Simulation summary

Within DFT-LDA, C₂H₅NO₂ (P1) (under 4 GPa) (remark: doubtful: it includes the strain energy of another functional's geometry) is found to have an enthalpy relative to the P31 phase of -0.610 meV atom⁻¹.